formula  symmetry  theory  remark  result
monoclinic ordered Hf0.5Zr0.5GeO4  C2/m  r2SCAN meta-GGA  doubtful  hole effective mass mh* harmonically averaged over directions 1.298 mₑ
tetragonal PbSiS4  I-4  GLLB-SC  -  electron effective mass 0.70 mₑ